- non-crystalline In–Ga–Zn oxide with [In]:[Ga]:[Zn] = 3:2:1, O atom (bonded to 2 In and 1 Ga; 2.37 Å from the defect) at interstitial H (charge -1; as a hydroxyl; nearest metals Zn at 2.5 Å, Ga at 2.5 Å, In at 2.7 Å, In at 2.8 Å and Ga at 3.0 Å): LAK on r2SCAN geometries (remark: such values missed their lab check; a learned potential made the glass; metals trap two of the electrons, and in HSE06 such forms are almost never as stable as charge +1) ¹⁷O NMR quadrupolar coupling parameter C_Q 4.83 MHz
- non-crystalline In–Ga–Zn oxide with [In]:[Ga]:[Zn] = 2:1:1, O atom (neighbours Ga at 1.86 Å (which has 4 O), Ga at 1.92 Å (4 O), In at 2.12 Å (6 O), In at 2.62 Å (6 O); 2.42 Å from the defect) at interstitial H (charge -1; as H on metal; nearest metals Ga at 1.9 Å, In at 2.0 Å, Zn at 2.5 Å, In at 3.0 Å and In at 3.1 Å): r2SCAN (remark: such values missed their lab check; a learned potential made the glass; usually not the lowest form at this charge; the sign means little, as η is near 1) ¹⁷O NMR quadrupolar coupling parameter C_Q -2.33 MHz, quadrupolar asymmetry parameter η_Q 0.88
- amorphous InGaZnO4 of low density (5.53 g/cm³), O atom (bonded to 2 In, 1 Ga and 1 Zn at 2.03 to 2.18 Å), defect-free, quenched sample 1: HSE06 on r2SCAN geometries (remark: such values missed their lab check; a learned potential made the glass) ¹⁷O NMR quadrupolar coupling parameter C_Q -2.37 MHz
- amorphous ternary oxide containing indium and zinc in a mole ratio of 1 to 5, O atom (bonded to 1 In and 3 Zn; 3.31 Å from the defect) at an O vacancy holding one H (charge +1; as H on metal; the missing O was bonded to 1 In and 4 Zn; nearest metals Zn at 1.8 Å, Zn at 2.2 Å, In at 2.2 Å, Zn at 2.6 Å and Zn at 2.7 Å): r2SCAN (remark: such values missed their lab check; a learned potential made the glass; the sign means little, as η is near 1) ¹⁷O NMR quadrupolar coupling parameter C_Q -1.84 MHz, quadrupolar asymmetry parameter η_Q 0.92
- amorphous In-Ga-Zn oxide (In:Ga:Zn = 5:1:6), O atom (bonded to 1 In, 1 Ga and 1 Zn at 1.85 to 2.18 Å), defect-free, quenched sample 1: r2SCAN with semicore states (remark: such values missed their lab check; a learned potential made the glass; the sign means little, as η is near 1) ¹⁷O NMR quadrupolar coupling parameter C_Q 3.67 MHz
- non-crystalline In–Ga–Zn oxide with [In]:[Ga]:[Zn] = 3:1:2, O atom (bonded to 4 In at 2.11 to 2.30 Å), pristine structure from quench run 5: LAK on r2SCAN geometries (remark: such values missed their lab check; a learned potential made the glass) ¹⁷O NMR quadrupolar coupling parameter C_Q -2.82 MHz
- amorphous ternary oxide containing indium and zinc in a mole ratio of 1 to 1, O atom (bonded to 4 Zn; 3.84 Å from the defect) at interstitial H (charge +1; as a hydroxyl; nearest metals Zn at 2.5 Å, Zn at 2.6 Å, Zn at 2.6 Å, Zn at 2.7 Å and Zn at 2.7 Å): LAK on r2SCAN geometries (remark: such values missed their lab check; a learned potential made the glass; the structure isn't a minimum in HSE06; includes a lasting rearrangement of the glass) ¹⁷O NMR quadrupolar coupling parameter C_Q 0.85 MHz
- amorphous In-Ga oxide (In:Ga = 3:1), O atom (bonded to 4 In at 2.11 to 2.45 Å), defect-free, quenched sample 2: r2SCAN (remark: such values missed their lab check; a learned potential made the glass) ¹⁷O NMR quadrupolar coupling parameter C_Q 2.54 MHz, quadrupolar asymmetry parameter η_Q 0.38
- amorphous In-Ga-Zn oxide (In:Ga:Zn = 1:1:2), O atom (bonded to 2 In and 1 Zn; 2.77 Å from the defect) at interstitial H (charge +1; as a hydroxyl; nearest metals In at 2.5 Å, Zn at 2.5 Å, In at 2.7 Å, In at 2.7 Å and Zn at 2.7 Å): r2SCAN (remark: such values missed their lab check; a learned potential made the glass) ¹⁷O NMR quadrupolar coupling parameter C_Q 6.04 MHz, quadrupolar asymmetry parameter η_Q 0.44
- amorphous In-Ga-Zn oxide (In:Ga:Zn = 10:1:1), O atom (bonded to 4 In at 2.10 to 2.36 Å), defect-free, quenched sample 3: r2SCAN with semicore states (remark: such values missed their lab check; a learned potential made the glass) ¹⁷O NMR quadrupolar coupling parameter C_Q -2.23 MHz
- amorphous In-Ga-Zn oxide (In:Ga:Zn = 1:2:1), O atom (bonded to 2 Ga and 1 Zn; 3.17 Å from the defect) at interstitial H (charge +1; as a hydroxyl; nearest metals In at 2.5 Å, Ga at 2.5 Å, In at 2.6 Å, Ga at 3.0 Å and Ga at 3.0 Å): HSE06 on r2SCAN geometries (remark: such values missed their lab check; a learned potential made the glass; includes a lasting rearrangement of the glass) ¹⁷O NMR quadrupolar coupling parameter C_Q 6.45 MHz
- non-crystalline In–Ga–Zn oxide with [In]:[Ga]:[Zn] = 4:1:1, O atom (bonded to 2 In and 2 Ga at 1.90 to 2.33 Å), pristine structure from quench run 4: r2SCAN with semicore states (remark: such values missed their lab check; a learned potential made the glass) ¹⁷O NMR quadrupolar coupling parameter C_Q -2.35 MHz
- amorphous ternary oxide containing gallium and zinc in a mole ratio of 1 to 1, O atom (bonded to 2 Ga and 1 Zn; 2.69 Å from the defect) at an O vacancy holding one H (charge -1; as H on metal; the missing O was bonded to 3 Ga; nearest metals Ga at 1.8 Å, Ga at 1.9 Å, Ga at 2.3 Å, Zn at 3.1 Å and Zn at 3.2 Å): HSE06 on r2SCAN geometries (remark: such values missed their lab check; a learned potential made the glass; metals trap two of the electrons, and in HSE06 such forms are almost never as stable as charge +1) ¹⁷O NMR quadrupolar coupling parameter C_Q 3.43 MHz